Simulation summary

| Formula | Case | Method | Net spin moment of the cell [μB] | Largest spin moment on one atom [μB] |
|---|---|---|---|---|
| layered LiNbO2 | Pd incorporated on the Nb sublattice, 1 in 8 | DFT-r2SCAN | 1 | 0.132 |